When a 4 nm layer of Ga24In12N36:Ca is calculated with HSE06 configuration-coordinate curves, with band edges from PBE+U shifted to HSE06, the electron-capture barrier energy is 0.606 eV.
When Li paired with O in Ga21In15N36 of 4 nm thickness is calculated with VASP (HSE06 on PBE+U geometries), the electron-capture barrier energy is 0.133 eV and the log10 of the Shockley–Read–Hall lifetime is -7.85 s.
We ran HSE06 configuration-coordinate curves, with band edges from PBE+U shifted to HSE06 on Li paired with O in Ga18In18N36 of 10 nm thickness and found that its electron-capture barrier energy is 0.0426 eV.
When Sr in 10 nm of Ga17In19N36 is calculated with HSE06 configuration-coordinate curves, with band edges from PBE+U shifted to HSE06, the electron-capture barrier energy is 0.0374 eV.